Simulation summary

| Crystal | Functional | Remark | Result |
|---|---|---|---|
| MoTe$_2$/BiTeBr heterobilayer | HSE06 with r2SCAN's spin-orbit shift | unreliable, as it has next to no gap | calculated bandgap of BiTeBr 1.41 eV; calculated bandgap of MoTe$_2$ 1.37 eV |
| hexagonal Re (10$\bar{1}$0)/orthorhombic MgTe$_2$O$_5$ (010) interface | r2SCAN+rVV10 | this method failed a lab check: work of separation | work of separation 2.42 J m⁻² |
| rhombohedral RbLuS$_2$ (0001)/cubic GaP (111)A interface, fit 2 | r2SCAN+rVV10 | - | work of separation 0.328 J m⁻²; shortest distance across the interface 3.58 angstrom; interface dipole potential -1.98 eV |
| wurtz-stannite Cu$_2$CdSiSe$_4$ (010)/anti-Ruddlesden-Popper Ca$_4$P$_2$O (101) interface | r2SCAN+rVV10 with HSE06 band edges | - | hole barrier from Cu$_2$CdSiSe$_4$ into Ca$_4$P$_2$O -0.418 eV; electron barrier from Ca$_4$P$_2$O into Cu$_2$CdSiSe$_4$ -0.880 eV |
| Pnma Nb2C(100) on P3121 Se(10-10) | r2SCAN+rVV10 with HSE06 band edges | this method failed a lab check: a barrier's change between two metals on one substrate | n-type SBH 1.21 eV; p-type SBH 0.361 eV |
| C15 YNi$_2$ (111)/trigonal Ag$_2$BaS$_2$ (0001) interface | r2SCAN+rVV10 | this method failed a lab check: work of separation | work of separation 2.67 J m⁻² |
| cubic Ca$_3$BiN (100)/M-LiTa$_3$O$_8$ (010) interface | r2SCAN+rVV10 with HSE06 band edges | - | hole barrier from Ca$_3$BiN into LiTa$_3$O$_8$ 4.59 eV; electron barrier from LiTa$_3$O$_8$ into Ca$_3$BiN 0.390 eV |
| NiAl (110)–LaAlO$_3$ (10$\bar{1}$4) (rhombohedral perovskite structure) interface | r2SCAN+rVV10 with HSE06 band edges | - | n-type SBH 1.46 eV |